Simulation summary

## Ru self-diffusion along the Σ7 (21-30)[0001] symmetric tilt grain boundary in hcp Ru
DFT-r2SCAN results
remark: this method missed its lab check
diffusion activation energy along [0001], including any defect formation: 2.10 eV
diffusion activation energy along [4-510], including any defect formation: 3.19 eV

## volume diffusion of rhodium in its own lattice
DFT-PBEsol results
remark: the same calculation in r2SCAN missed its lab check
activation energy for diffusion (including any defect formation energy): 4.07 eV

## Mo self-diffusion in bulk Mo
RPBE results
remark: the same calculation in r2SCAN missed its lab check
activation energy for diffusion (including any defect formation energy): 3.96 eV

## Cu diffusion along the Σ9 (221)[1-10] symmetric tilt grain boundary in fcc Al
DFT-r2SCAN results
remark: this method missed its lab check
diffusion activation energy along [1-10], including any defect formation: 0.57 eV
diffusion activation energy along [11-4], including any defect formation: 1.28 eV
activation energy difference relative to bulk diffusion, along the easiest direction: -0.81 eV
segregation-corrected activation energy difference, Q_gb + E_seg − Q_bulk (easiest direction): -1.16 eV

## Pt diffusion in the fcc Cu matrix, away from grain boundaries
DFT-PBEsol results
remark: the same calculation in r2SCAN missed its lab check
activation energy for diffusion (including any defect formation energy): 2.43 eV

## Ir self-diffusion in bulk fcc Ir
DFT-PBEsol results
remark: the same calculation in r2SCAN missed its lab check
activation energy for diffusion (including any defect formation energy): 4.71 eV

## Se grain boundary diffusion along the Σ9 (221)[1-10] symmetric tilt boundary in fcc Ag
DFT-r2SCAN results
remark: this method missed its lab check
diffusion activation energy along [1-10], including any defect formation: 0.57 eV
diffusion activation energy along [11-4], including any defect formation: 0.89 eV
activation energy difference relative to bulk diffusion, along the easiest direction: -0.64 eV
segregation-corrected activation energy difference, Q_gb + E_seg − Q_bulk (easiest direction): -0.97 eV

## Rh self-diffusion along the coincidence interface of Rh(111) with Ti(0001), 16:13 lattice match, 13.9° rotation, strains of 1.6% and 1.6% in Ti
DFT-PBEsol results
remark: the same calculation in r2SCAN missed its lab check; an idealized interface; metastable, as the host can rebuild around the defect; a lower path may exist
diffusion activation energy along [-101], including any defect formation: 3.23 eV
diffusion activation energy along [1-21], including any defect formation: 3.23 eV